DFT results

- Mg3PtAu2 in P4/mmm: PET-OMAD-S (machine-learned potential) shear modulus (Hill average) 24.24 GPa, Young's modulus (Hill average) 67.08 GPa, elastic constant C11 100.6 GPa, elastic constant C12 94.79 GPa, elastic constant C13 91.20 GPa, elastic constant C33 107.4 GPa
- tetragonal BaLa₅S₈ in I4̄: SevenNet-0 (machine-learned potential) shear modulus (Hill average) 19.63 GPa, Young's modulus (Hill average) 53.50 GPa, elastic constant C11 102.1 GPa, elastic constant C12 46.99 GPa, elastic constant C13 44.56 GPa, elastic constant C33 108.5 GPa
- monoclinic Al₅P₂As₂Sb in C2: MACE-MPA-0 (machine-learned potential) shear modulus (Hill average) 37.62 GPa, Young's modulus (Hill average) 97.74 GPa, Poisson's ratio (Hill average) 0.299, Vickers hardness (empirical estimate) 5.680 GPa, longitudinal speed of sound in a polycrystal 6.261 km/s, transverse speed of sound in a polycrystal 3.352 km/s
- Np2Pt2Tl in P4/mbm: MACE-MPA-0 (machine-learned potential) (remark: not the ground state) shear modulus (Hill average) 31.53 GPa, Young's modulus (Hill average) 85.93 GPa, elastic constant C11 140.9 GPa, elastic constant C12 85.69 GPa, elastic constant C13 88.47 GPa, elastic constant C33 133.1 GPa
- tetragonal Rh₄NiAuZn₆ in I4/mmm: MACE-MPA-0 (machine-learned potential) shear modulus (Hill average) 54.84 GPa, Young's modulus (Hill average) 146.6 GPa, elastic constant C11 254.2 GPa, elastic constant C12 63.49 GPa, elastic constant C13 128.8 GPa, elastic constant C33 194.0 GPa
- FeIr3 in I4/mmm: SevenNet-l3i5 (machine-learned potential) shear modulus (Hill average) 113.9 GPa, Young's modulus (Hill average) 304.2 GPa, elastic constant C11 394.5 GPa, elastic constant C12 312.7 GPa, elastic constant C13 233.7 GPa, elastic constant C33 432.7 GPa
- rhombohedral ZrS₂ in R3̄m: LDA shear modulus (Hill average) 18.76 GPa, Young's modulus (Hill average) 48.70 GPa, elastic constant C11 143.8 GPa, elastic constant C12 29.87 GPa, elastic constant C13 9.97 GPa
- cubic Pd₃Si in Pm3̄m, on the lattice of Ni3Si: MACE-MPA-0 (machine-learned potential) shear modulus (Hill average) 196.7 GPa, Young's modulus (Hill average) 545.4 GPa, elastic constant C11 943.5 GPa, elastic constant C12 730.1 GPa, elastic constant C44 295.9 GPa, Poisson's ratio (Hill average) 0.387
- tetragonal SrAu₄In₂ in I4/mmm: PET-MAD-S 1.6 (machine-learned potential) shear modulus (Hill average) 14.30 GPa, Young's modulus (Hill average) 40.30 GPa, elastic constant C11 120.7 GPa, elastic constant C12 68.28 GPa, elastic constant C13 44.43 GPa, elastic constant C33 111.2 GPa
- cubic HfFeRhTl in F4̄3m: MACE-MPA-0 (machine-learned potential) shear modulus (Hill average) 59.66 GPa, Young's modulus (Hill average) 157.6 GPa, elastic constant C11 185.1 GPa, elastic constant C12 127.2 GPa, elastic constant C44 96.39 GPa, Poisson's ratio (Hill average) 0.321
- tetragonal In₂GaBSb₄ in I4̄2m: PBEsol shear modulus (Hill average) 27.79 GPa, Young's modulus (Hill average) 71.12 GPa, elastic constant C11 78.36 GPa, elastic constant C12 39.38 GPa, elastic constant C13 41.11 GPa, elastic constant C33 84.25 GPa
- monoclinic MnPdPt₂Ni₂ in P2/m: PET-OMat-S (machine-learned potential) shear modulus (Hill average) 64.08 GPa, Young's modulus (Hill average) 152.3 GPa, highest zone-centre vibration of the computed cell 262.5 cm⁻¹, Poisson's ratio (Hill average) 0.189, longitudinal speed of sound in a polycrystal 3.518 km/s, transverse speed of sound in a polycrystal 2.179 km/s